DFT results

Formula & Symmetry & Case & Method & Remark & Surface energy [J m⁻²] \\
\hline
TiNb$_{3}$N$_{4}$(310) surface & Pm$\bar{3}$m, No. 221 & - & DFT (r2SCAN) & perhaps lowered by a distortion & 1.66 \\
MnNS(101) surface & C2/m, No. 12 & - & r²SCAN+rVV10 & - & 0.40 \\
ZnGa2S4 & Imma & (121) surface & DFT (r2SCAN) & perhaps lowered by a distortion & 0.07 \\
AgCu3S8 & R-3 & (3-1-21) surface & r²SCAN+rVV10 & - & 0.60 \\